monoclinic Y4Os2Ni2SiGe7 (#8) / GGA-PBEsol / density of states within about 0.4 eV of the Fermi level 0.499 states/eV per atom / energy of mixing from Y2OsNiGe4 and Y2OsNiSi4 in the Amm2 structure -10.43 meV/atom
rhombohedral Fe7Ni (#166), neutral vacant Fe site (site 2 of 4), 32-atom cell / r²SCAN+rVV10 / density of states within about 0.4 eV of the Fermi level 0.566 states/eV per atom / spin polarisation near the Fermi level -53.28 % / net spin moment of the cell 77.25 μB / largest spin moment on one atom 3.073 μB
trigonal TiNb3C2As2 (#156) / EV93 / density of states within about 0.4 eV of the Fermi level 0.312 states/eV per atom
monoclinic Cu2ZnSnSe3Te (#8), Au at the Zn position, 1 in 4 / GGA-PBEsol / density of states within about 0.4 eV of the Fermi level 0.246 states/eV per atom
Sr3Al2SnO9 (P-3m1) / PBEsol+D3(BJ) (remark: doubtful: the average over energy may be far from the value at the Fermi level itself, and can even change the other way) / density of states within about 0.4 eV of the Fermi level 0.577 states/eV per atom
Ti4As3 (I-43d), neutral As vacancy, 28-atom cell / DFT-LDA / density of states within about 0.4 eV of the Fermi level 0.787 states/eV per atom
Y4SbAsSe2 (P2/m), neutral As-on-Se antisite (site 1 of 2), 32-atom cell / MVS / density of states within about 0.4 eV of the Fermi level 0.299 states/eV per atom
monoclinic Nb3Cr (#12) / vdW-DF2 / density of states within about 0.4 eV of the Fermi level 1.220 states/eV per atom
monoclinic MoWCoNi2Si4 (#8) / vdW-DF2 / density of states within about 0.4 eV of the Fermi level 0.600 states/eV per atom / energy of mixing from W2CoNi2Si4 and Mo2CoNi2Si4 in the Imm2 structure 0.425 meV/atom
monoclinic NiNbO4 (#12) / r²SCAN / density of states within about 0.4 eV of the Fermi level 0.368 states/eV per atom
trigonal Si3C (#164), neutral vacant Si site (next to 4 Si), 32-atom cell / PBEsol+D3(BJ) / density of states within about 0.4 eV of the Fermi level 0.200 states/eV per atom
tetragonal PtPd2Al (#140), Ga at the Pt position, 1 in 8 / r²SCAN / density of states within about 0.4 eV of the Fermi level 0.441 states/eV per atom
monoclinic In4Se3S2 (#12), Ge at the In position (next to 3 S and 3 Se), 1 in 12 / HSE / density of states within about 0.4 eV of the Fermi level 0.167 states/eV per atom
cubic Sr2ZrAlO6 (#225), W at the Zr position, 1 in 4 / vdW-DF3-opt1 / density of states within about 0.4 eV of the Fermi level 0.335 states/eV per atom
tetragonal HfMn2Pt9 (#123), neutral vacant Pt site (site 2 of 4), 24-atom cell / r²SCAN / density of states within about 0.4 eV of the Fermi level 0.633 states/eV per atom / spin polarisation near the Fermi level 17.78 % / net spin moment of the cell 17.43 μB / largest spin moment on one atom 4.231 μB
orthorhombic NbMo11Al4 (#38) / HSEsol / density of states within about 0.4 eV of the Fermi level 0.307 states/eV per atom
hexagonal BaAuCu (#187), Zn at the Au position, 1 in 8 / r²SCAN+SOC (remark: doubtful) / density of states within about 0.4 eV of the Fermi level 0.437 states/eV per atom
orthorhombic MoIr2Co (#38) / BEEF-vdW / density of states within about 0.4 eV of the Fermi level 0.748 states/eV per atom / spin polarisation near the Fermi level 2.76 % / largest spin moment on one atom 0.705 μB
rhombohedral Y2CrFe (#160), Ni at the Cr position, 1 in 7 / DFT-LDA / density of states within about 0.4 eV of the Fermi level 1.209 states/eV per atom
L12 TiPd3 (#221), Pt at the Ti position, 1 in 8 / OFR2 (remark: doubtful: the average over energy may be far from the value at the Fermi level itself, and can even change the other way) / density of states within about 0.4 eV of the Fermi level 0.528 states/eV per atom
trigonal SrLaAg2Ge2 (#164), neutral vacant La site, 24-atom cell / GGA-PBEsol / density of states within about 0.4 eV of the Fermi level 0.548 states/eV per atom
orthorhombic Co4In3Sn4Pb (#38) / r²SCAN / density of states within about 0.4 eV of the Fermi level 0.689 states/eV per atom / energy of mixing from CoInSn and CoSnPb in the P4/mbm structure 6.050 meV/atom
rock-salt hafnium(III) nitride / GGA-PBEsol / density of states within about 0.4 eV of the Fermi level 0.305 states/eV per atom
orthorhombic ZrTi3Ge2 (#42) / SCAN / density of states within about 0.4 eV of the Fermi level 0.952 states/eV per atom